1. KNa2 in P63/mmc, neutral Na interstitial, 36-atom cell: PBEsol electronic DOS in a window of about ±0.4 eV centered on the Fermi energy 0.565 states/eV per atom
2. Cd₂SSe in I4̄2d, No. 122: HSE06 lattice parameter along the a axis 6.016 Å, lattice parameter c 12.01 Å
3. Li3PSSe3 in Cm: PBEsol theoretical band gap E_g 2.01 eV
4. LiMnO₄ in Cmcm, No. 63, neutral Liᵢ, 48-atom cell: PBEsol theoretical widest DOS gap near the Fermi level E_F 1.504 eV, theoretical HOMO-LUMO gap 0.000 eV
5. Ba6NO3F2 in C2/m, (010) surface, 17.6 Å film: HSE06 electronic DOS in a window of about ±0.2 eV centered on the Fermi energy 0.245 states/eV per atom
6. SrSiAs₂O₈ in C2/m, No. 12, (100) face, 7.9 Å film: r²SCAN+D4 specific surface energy 2.20 J m-2
7. Sr2RuGa3 in P63/mmc, (10-10) surface, 9.9 Å film: PBEsol work function Φ 2.35 eV
8. ScIn₄GaN₆ in Cm, No. 8, neutral V_In (site 3 of 4), 36-atom cell, from the pure elements: PBEsol energy of formation 6.53 eV
9. La₄PdZn in P4/mcc, No. 124: r2SCAN (remark: doubtful: it includes the strain energy of another functional's geometry) formation energy -0.33 eV/atom
10. Ag5ZnSb in P4/mmm: PBEsol electronic DOS in a window of about ±0.4 eV centered on the Fermi energy 0.350 states/eV per atom, G_H 22.93 GPa, VRH Young's modulus 63.59 GPa, elastic stiffness constant C11 104.8 GPa, elastic stiffness constant C12 81.37 GPa, elastic stiffness constant C13 89.80 GPa
11. CsKMg₂As₂ in P4mm, No. 99: r2SCAN bulk modulus 21 GPa
12. Mg₂Pb₂TeSSe₂ in P1̄, No. 2: LDA (remark: doubtful: it includes the strain energy of another functional's geometry) formation energy -0.84 eV/atom
13. HfNiP in P6₃/mmc, No. 194, (112̄0) face, 7.4 Å film: LDA electronic DOS in a window of about ±0.2 eV centered on the Fermi energy 0.663 states/eV per atom
14. MnF₂ in Pbcn, No. 60: r2SCAN largest atomic spin magnetic moment 4.390 Bohr magnetons [experiment: MnF2 (rutile, P42/mnm): ordered moment 4.98 μB (for Mn, extrapolated to 0 K)]
15. Rh₃Co₇ in Amm2, No. 38: r2SCAN net spin moment 1.54 μB/atom
16. HfAuCuZn in F4̄3m, No. 216: PET-OMat-S (machine-learned potential) G_H 22.10 GPa, VRH Young's modulus 62.79 GPa, elastic stiffness constant C11 142.3 GPa, elastic stiffness constant C12 127.0 GPa, elastic stiffness constant C44 43.34 GPa, Poisson's ratio (Voigt–Reuss–Hill average) 0.421